monoclinic Hf<sub>2</sub>PtSbTi<sub>4</sub> (Pm)
functional: PET-OMat-S (machine-learned potential)
ΔE<sub>f</sub>: -0.46 eV/atom